## CHC* dissociation into CH* and C* on Mo(110) with 6.2 preadsorbed O atoms per nm², 1.12 nm² cell
harmonic transition-state theory on r2SCAN+rVV10//rev-vdW-DF2 results
remark: the same calculation in rev-vdW-DF2 missed its lab check on clean surfaces' barriers; the layer rearranges into a higher form than its reference, and a lower one may exist
log10 of the reverse rate constant in s⁻¹ at 300 °C, per site at unit coverages: -2.8